Computed values

With DFT (PBEsol), we obtain for P substituting for Se in a sheet of Ge2S3Se (1 in 6) a lattice constant a of 3.366 Å, a lattice constant b of 5.998 Å, a height between the outermost atoms of 3.167 Å, a mean distance from the doped site to its 3 nearest neighbours of 2.449 Å and a change in area per atom of -1.302 %.

With DFT (PBEsol), we obtain for a Ni atom occupying a Cu lattice site in CuAu-ordered CuInS2 (1 in 8) a lattice constant a of 3.890 Å, a lattice constant c of 5.467 Å, a mean distance from the doped site to its 4 nearest neighbours of 2.214 Å and a change in volume per atom of -0.406 %.

Calculations on I substituting for Se in tetradymite-type Sb2SeTe2 in R-3m (14.3% I) with PBE+D3(BJ) yield a lattice constant a of 4.226 Å, a lattice constant c of 29.53 Å, a mean distance from the doped site to its 6 nearest neighbours of 3.228 Å and a change in volume per atom of 2.611 %.

With DFT (PBE), we obtain for Sc substituting for Zr in ZrTa2C3 in C2/m (25% Sc) a lattice constant a of 5.556 Å, a lattice constant b of 9.614 Å, a lattice constant c of 5.569 Å, a mean distance from the doped site to its 6 nearest neighbours of 2.302 Å and a change in volume per atom of -0.524 %.

Calculations on an In atom occupying an Ag lattice site (site 8 of 9) in Mg3Ag13 in P4mm, No. 99 (1 in 26) with DFT (PBEsol) yield a lattice constant a of 4.065 Å, a lattice constant c of 16.48 Å, a mean distance from the doped site to its 12 nearest neighbours of 2.936 Å and a change in volume per atom of 1.049 %.

Calculations on MgY2 in R32, No. 155 with DFT (PBEsol) yield a lattice constant a of 5.913 Å and a lattice constant c of 16.76 Å.

With DFT (PBEsol), we obtain for Cs2O in Fm-3m a lattice constant a of 7.082 Å, a density of 5.270 g/cm³, a mean distance to the nearest neighbour of 3.067 Å and a mean distance from Cs to its 4 nearest neighbours of 3.067 Å. When Cs2O (hexagonal, R-3m) is measured, the density is 4.65 g/cm³ (298 K).

With PBE+D3(BJ), we obtain for BiSbS3 in C2/m, No. 12 a lattice constant a of 14.22 Å, a lattice constant b of 3.840 Å, a lattice constant c of 8.804 Å, a density of 5.910 g/cm³, a mean distance to the nearest neighbour of 2.566 Å and a β of the conventional cell of 93.65 °.

Calculations on Ga2NP in R3m, No. 160 with DFT (PBEsol) yield a lattice constant a of 3.509 Å and a lattice constant c of 17.48 Å.

Calculations on CaMoS2Cl in I-4m2, No. 119 with DFT-LDA yield a lattice constant a of 3.822 Å, a lattice constant c of 15.58 Å, a density of 3.437 g/cm³, a mean distance to the nearest neighbour of 2.435 Å and a shortest distance between two atoms of 2.261 Å.

Calculations on an In atom occupying a Cd lattice site (site 3 of 6) in Cd6Se5Te in P3m1, No. 156 (1 in 18) with r2SCAN meta-GGA yield a lattice constant a of 4.409 Å, a lattice constant c of 21.52 Å, a mean distance from the doped site to its 4 nearest neighbours of 2.732 Å and a change in volume per atom of 1.028 %.

Calculations on HfTiSi2 in Pmn21, No. 31 with DFT (PBEsol) yield a lattice constant a of 3.687 Å, a lattice constant b of 6.641 Å, a lattice constant c of 5.098 Å, a density of 7.516 g/cm³, a mean distance to the nearest neighbour of 2.513 Å and a shortest distance between two atoms of 2.419 Å.